Calculations on an F atom (bonded to Ga of the surface; accepting an H bond from O) of reacted F2 (split into F (on Ga and Zn) and F (on Ga)) on amorphous InGaZnO<sub>4</sub> bearing 6.9 OH groups per square nanometer (coverage 0.86 per nm²) with r2SCAN+rVV10 (remark: one small patch, and a learned potential made the glass; the surface is metastable, as it has a lower form; other products may be lower) yield a r(F_ads–Ga_surf) of 1.78 angstrom, a H···A distance as acceptor A in O–H···A of 2.01 angstrom and a z − z(top heavy atom of the adsorbate-free surface) of 0.4 angstrom.